{"compound": "NbWS3Se", "space_group": "P3m1, #156", "method": "HSE06+D3(BJ)", "density of states within about 0.2 eV of the Fermi level [states/eV per atom]": 0.351, "shear modulus (Hill average) [GPa]": 47.52, "Young's modulus (Hill average) [GPa]": 117.0, "elastic constant C11 [GPa]": 237.7, "elastic constant C12 [GPa]": 57.98, "elastic constant C13 [GPa]": 10.97}
{"compound": "TiCo2Ga", "space_group": "Fm-3m, #225", "system": "+4.5% (001) biaxial strain, out-of-plane dimension fixed", "method": "WC", "density of states within about 0.2 eV of the Fermi level [states/eV per atom]": 0.475, "mean Fermi velocity [10⁵ m/s]": 2.781, "spin polarisation near the Fermi level [%]": 78.25, "largest spin moment on one atom [μB]": 0.629}
{"compound": "ZrHfN2", "space_group": "Pmmn, #59", "method": "HISS+SOC", "density of states within about 0.2 eV of the Fermi level [states/eV per atom]": 0.247}
{"compound": "Hf2VS3Se3", "space_group": "R3, #146", "method": "r2SCAN+rVV10+SOC", "density of states within about 0.2 eV of the Fermi level [states/eV per atom]": 0.318, "largest spin moment on one atom [μB]": 1.400, "largest orbital moment on one atom, in size [μB]": 0.045}
{"compound": "Ti2Nb2VN5", "space_group": "P3m1, #156", "method": "PBEsol", "density of states within about 0.2 eV of the Fermi level [states/eV per atom]": 0.503, "shear modulus (Hill average) [GPa]": 200.7, "Young's modulus (Hill average) [GPa]": 495.7, "elastic constant C11 [GPa]": 566.8, "elastic constant C12 [GPa]": 191.0, "elastic constant C13 [GPa]": 122.1}
{"compound": "NiAs-type scandium monotelluride", "space_group": "P6_3/mmc, #194", "system": "uniaxially strained by +2% along [1-100], zero transverse strain", "method": "LAK", "density of states within about 0.2 eV of the Fermi level [states/eV per atom]": 0.788}
{"compound": "Y2LuAlO", "space_group": "P4/mmm, #123", "system": "under 15 GPa", "method": "WC", "density of states within about 0.2 eV of the Fermi level [states/eV per atom]": 0.484}
{"compound": "TiZrMo4", "space_group": "F-43m, #216", "method": "PBEsol+SOC", "density of states within about 0.2 eV of the Fermi level [states/eV per atom]": 0.588}
{"compound": "Ti3NiN", "space_group": "Cmcm, #63", "method": "r²SCAN", "density of states within about 0.2 eV of the Fermi level [states/eV per atom]": 0.576}
{"compound": "La4SnGe3", "space_group": "Cm, #8", "method": "HSE12s", "density of states within about 0.2 eV of the Fermi level [states/eV per atom]": 0.639}
{"compound": "CaCuGa6", "space_group": "P4/mmm, #123", "method": "BLYP", "density of states within about 0.2 eV of the Fermi level [states/eV per atom]": 0.207}
{"compound": "Ba2PdGe", "space_group": "Amm2, #38", "method": "PBEsol", "density of states within about 0.2 eV of the Fermi level [states/eV per atom]": 0.556, "mean Fermi velocity [10⁵ m/s]": 3.182, "Drude plasma energy (mean over directions) [eV]": 2.204, "resistivity times mean free path, ρλ (mean over directions) [10⁻¹⁶ Ω m²]": 37.36}
{"compound": "CoMn2Ni", "space_group": "P4/mmm", "system": "on the lattice of CoPt2Ni", "method": "PBEsol", "density of states within about 0.2 eV of the Fermi level [states/eV per atom]": 1.502, "mean Fermi velocity [10⁵ m/s]": 2.216, "spin polarisation near the Fermi level [%]": 3.82, "largest spin moment on one atom [μB]": 3.346}
{"compound": "LaInSiSn", "space_group": "Pmmm, #47", "system": "constrained to the LaInGaSn lattice", "method": "HISS+SOC", "density of states within about 0.2 eV of the Fermi level [states/eV per atom]": 0.418}
{"compound": "BaMg2Zn", "space_group": "R3m, #160", "method": "HSE06", "density of states within about 0.2 eV of the Fermi level [states/eV per atom]": 0.604, "mean Fermi velocity [10⁵ m/s]": 4.810}
{"compound": "nickel monoaluminide", "space_group": "P3m1, #156", "method": "rSCAN", "density of states within about 0.2 eV of the Fermi level [states/eV per atom]": 0.549}
{"compound": "CaNiGa2", "space_group": "Cmcm", "system": "on the lattice of CaZnGa2", "method": "WC", "density of states within about 0.2 eV of the Fermi level [states/eV per atom]": 0.533}
{"compound": "Zn4LaCd", "space_group": "P4/mmm, #123", "method": "LDA (VWN)", "density of states within about 0.2 eV of the Fermi level [states/eV per atom]": 0.452}
{"compound": "CuGeAsTe", "space_group": "R3m, #160", "method": "vdW-DF-cx", "density of states within about 0.2 eV of the Fermi level [states/eV per atom]": 0.288, "mean Fermi velocity [10⁵ m/s]": 4.353}
{"compound": "SnSiGe2", "space_group": "R3m, #160", "system": "-3% (0001) biaxial strain", "method": "GAM", "density of states within about 0.2 eV of the Fermi level [states/eV per atom]": 0.060, "energy relative to the unstrained cell [meV/atom]": 21.32, "mean in-plane stress, positive in tension [GPa]": -4.276}
{"compound": "Nb5Al", "space_group": "Cmmm, #65", "method": "HSE06", "density of states within about 0.2 eV of the Fermi level [states/eV per atom]": 0.746}
{"compound": "Pd3Zn", "space_group": "Pm-3m", "system": "+0.75% biaxial strain in the (001) plane", "method": "r²SCAN", "density of states within about 0.2 eV of the Fermi level [states/eV per atom]": 0.989, "mean Fermi velocity [10⁵ m/s]": 3.708, "energy relative to the unstrained cell [meV/atom]": 0.407, "mean in-plane stress, positive in tension [GPa]": 0.499}
{"compound": "YZn2Ga", "space_group": "Amm2, #38", "method": "LDA", "density of states within about 0.2 eV of the Fermi level [states/eV per atom]": 0.356}
{"compound": "Ti3S3Se2Te", "space_group": "R3", "system": "+1.2% uniaxial strain along [0001]", "method": "r²SCAN", "density of states within about 0.2 eV of the Fermi level [states/eV per atom]": 0.267}